DFT results

At the HSE06 level, AgZnGaSe3 in Cm, no. 8 shows a computed band gap of 1.06 eV.

At the an optimally tuned hybrid with spin-orbit coupling level, CuAu-ordered copper aluminum diselenide in P-4m2, no. 115 shows a computed band gap of 2.14 eV. Experimentally, CuAlSe2 (I-42d) has a band gap of 2.6 eV.

At the HSE06 level, Tl3InS2 in P31m shows a computed band gap of 0.77 eV.

At the r2SCAN level, Sc17TiIr6O36 in P1, no. 1 shows a computed band gap of 0.64 eV.